Computed values

PBEsol+DMFT at 600 K with a fixed double counting, paramagnetic run on Fe5CrTi6N2 (R-3m, no. 166), double counting: fixed, bands: pbesol, kelvin: 600 finished: paramagnet's gap by DMFT = 0.0 eV, mass enhancement by DMFT = 1.70, electronic heat capacity coefficient γ by DMFT, per formula unit = 101.6 mJ/(mol K²), paramagnet's largest lasting local moment along one axis by DMFT = 0.90 μB, largest instantaneous local moment along one axis by DMFT = 2.16 μB
r2SCAN+U run on CoCuRbO2 (Pbcn, no. 60) finished: volume = 17.7 Å³ per atom
r2SCAN+rVV10 run on GaCuP (P3, no. 143) finished: volume = 17.1 Å³ per atom
r2SCAN run on AgScIr2O6 (C2/m) finished: calculated band gap = 0.00 eV